First-principles data

organosilicate glass (SiCOH) with one methyl group to each Si (modelled as Si22C22O33H66), reaction Si-CH3 + H2O → Si-OH + CH4 of one molecule with one Si-CH3 bond, lowest found in a search over such bonds
functional: r²SCAN on r²SCAN+rVV10 geometries
remark: the same calculation in r2SCAN+rVV10 missed its lab check on reaction energies; the glass is a bond-switching model
net reaction energy (zero at infinitely separated molecule and glass, byproduct evolved as free gas, exothermic negative): -1.49 eV

Si(100)-(2×1):Cl with one Cl on each dimer atom, etch step (*Ge)SiCl3 + *Ge-Cl → *Ge-*Ge + SiCl4(g) (SiCl4 leaving, with a neighbour's Cl; once the site has reacted with 2 Cl2; Ge in place of three of the site's Si neighbours), A = 1.18 nm² per surface cell
functional: RPBE//r²SCAN+rVV10
remark: not checked against measurements; includes the strain of a crowded layer; other bonds change too
ΔE_rxn before desorption of the products: -2.82 eV

the reaction SiF2I* → SiF2* + I* on Co/Si-terminated CoSi(100)
functional: rev-vdW-DF2
remark: not checked against measurements
surface reaction energy ΔE, each adsorbate in its own cell: 0.18 eV

*BH3 + *Cl → *BH2 + *HCl on Co(0001)
functional: r²SCAN+rVV10//rev-vdW-DF2
remark: not checked against measurements
surface reaction energy ΔE, each adsorbate in its own cell: 2.26 eV

NH3* dissociation to NH2* and H* on the Ru(0001) surface at a Cp precoverage of 1.3 nm⁻², lateral cell area: 1.59 nm²
functional: r²SCAN+rVV10//rev-vdW-DF2
remark: not checked against measurements
surface reaction energy ΔE, each adsorbate in its own cell: -0.34 eV

the reaction CH2CH* → C2H2* + H* on Rh(211)
functional: r²SCAN+rVV10//rev-vdW-DF2
remark: not checked against measurements; the slab's lower magnetic state isn't used
surface reaction energy ΔE, each adsorbate in its own cell: -0.64 eV

reaction Mo(N(CH3)2)* → Mo* + N(CH3)2* on Mo/N-terminated β-Mo2N(001)
functional: optB88-vdW//rev-vdW-DF2
remark: this method puts whole depositions too far uphill
surface reaction energy ΔE, each adsorbate in its own cell: 0.55 eV

Si-rich hydrogenated amorphous silicon nitride (a-SiN:H, 13 at.% H, Si52N56H16 supercell), reaction Si-H + HF → Si-F + H2 of one molecule with one Si-H bond, minimum over the sampled bonds of this type
functional: r²SCAN+rVV10
remark: this method missed its lab check on reaction energies; the glass is a bond-switching model
net reaction energy (zero at infinitely separated molecule and glass, byproduct evolved as free gas, exothermic negative): -1.63 eV

hydroxylated m-ZrO2(-111) surface (4.5 bridging OH/nm²), reaction O-H* + HfCp2Cl2 → O-Hf(C5H5)2Cl* + HCl (HfCp2Cl2 = dichlorobis(cyclopentadienyl)hafnium), slab cell with a surface area of 1.33 nm²
functional: HSE06-D3(BJ)//r²SCAN+rVV10
remark: not checked against measurements
overall reaction energy, separated reactants to separated products: -0.97 eV

the reaction Co(tmeda)Cl2* + SiCl3* → Co(tmeda)Cl* + SiCl4* on Si-terminated CoSi2(111), tmeda: tetramethylethylenediamine
functional: optB88-vdW//rev-vdW-DF2
remark: this method puts whole depositions too far uphill
surface reaction energy ΔE, each adsorbate in its own cell: 0.00 eV

Ir(CO)(a) → Ir(a) + CO(a) on the (111) face of iridium
functional: RPBE//rev-vdW-DF2
remark: this method puts whole depositions too far uphill
surface reaction energy ΔE, each adsorbate in its own cell: 0.26 eV

reaction Mo((CH3)3CN)2Cl2* + Al(CH3)2* → Mo((CH3)3CN)2Cl* + Al(CH3)2Cl* on Mo(110)
functional: rev-vdW-DF2
remark: this method puts whole depositions too far uphill
surface reaction energy ΔE, each adsorbate in its own cell: 0.27 eV

*CH3CC + *O → *CH2CC + *OH on Cu(111)
functional: r²SCAN+rVV10//rev-vdW-DF2
remark: not checked against measurements
surface reaction energy ΔE, each adsorbate in its own cell: -0.05 eV

the reaction SiH3Br* → SiH2Br* + H* on W(110)
functional: r²SCAN+rVV10//rev-vdW-DF2
remark: not checked against measurements
surface reaction energy ΔE, each adsorbate in its own cell: -0.45 eV

amorphous SiO2 with 4.1 OH per nm², reaction Ru(tmm)(CO)3 → Ru(tmm)(CO)2* + CO (Ru(tmm)(CO)3 = tricarbonyl(trimethylenemethane)ruthenium) at a full inhibitor layer of HCOOH (bound by HCOOH + OH* → CHO2* + H2O; 4.1 per nm²), 1.45 nm² cell
functional: HSE06-D3(BJ)//r²SCAN+rVV10
remark: not checked against measurements; one patch of a glass that a learned potential made; the separated products may be too high; the slab has a lower form
overall reaction energy, separated reactants to separated products: 1.37 eV

the reaction SiBrI* → SiI* + Br* on Si-terminated tetragonal MoSi2(112)
functional: rev-vdW-DF2
remark: not checked against measurements; the surface itself rearranges
surface reaction energy ΔE, each adsorbate in its own cell: -0.32 eV

CH3CH_ad → CH3C_ad + H_ad on δ-Ni2Si (100) (Ni-terminated, axes b < a < c)
functional: optB88-vdW//rev-vdW-DF2
remark: not checked against measurements
surface reaction energy ΔE, each adsorbate in its own cell: 0.43 eV

TaH2(a) → TaH(a) + H(a) on the Si-terminated (10-12) face of TaSi2
functional: RPBE//rev-vdW-DF2
remark: this method puts whole depositions too far uphill; the surface itself rearranges
surface reaction energy ΔE, each adsorbate in its own cell: 0.21 eV

SiF2I(ads) → SiF2(ads) + I(ads) on C54-TiSi2(131) (Si/Ti termination, a < b < c)
functional: RPBE//rev-vdW-DF2
remark: not checked against measurements
surface reaction energy ΔE, each adsorbate in its own cell: -0.54 eV

amorphous La2Si2O7, reaction La-O + H2O → La-OH + H-O of one molecule with one La-O bond, at one 2.16 Å bond picked for a low transition state, with the attacked La bonded to 6 O, and the leaving O to 3 La at angles of 127° and 138° to the bond
functional: PBE0-D3(BJ) on r²SCAN+rVV10 geometries
remark: the same calculation in r2SCAN+rVV10 missed its lab check on reaction energies; a learned potential made the glass; other bonds change too; the search is unsure in glasses with a metal; the attacked bond doesn't fully break
energy of reaction from the separated gas molecule and glass, negative when energetically favored: -0.94 eV

Al(CH3)ClF(a) → Al(CH3)Cl(a) + F(a) on the Al-terminated (110) face of Al3Ta
functional: r²SCAN+rVV10//rev-vdW-DF2
remark: this method puts whole depositions too far uphill
surface reaction energy ΔE, each adsorbate in its own cell: 0.80 eV

dissociation of adsorbed CH3CCC(CH3)O into adsorbed CH3CCCCH3 and O on the Al/Rh-terminated RhAl(110) surface
functional: rev-vdW-DF2
remark: not checked against measurements
surface reaction energy ΔE, each adsorbate in its own cell: 0.17 eV

dissociation of adsorbed CH3CCH2 into adsorbed CH2CCH2 and H on the Ni/Si-terminated NiSi(111) surface
functional: optB88-vdW//rev-vdW-DF2
remark: not checked against measurements
surface reaction energy ΔE, each adsorbate in its own cell: 0.26 eV

amorphous SiC:H dielectric whose H atomic fraction is 42% (represented by Si40C44H60), reaction Si-C + NH3 → Si-NH2 + H-C of one molecule with one Si-C bond, arithmetic mean across 3 typical bonds
functional: rev-vdW-DF2 on r²SCAN+rVV10 geometries
remark: the same calculation in r2SCAN+rVV10 missed its lab check on reaction energies; the glass is a bond-switching model
energy of reaction from the separated gas molecule and glass, negative when energetically favored: 1.85 eV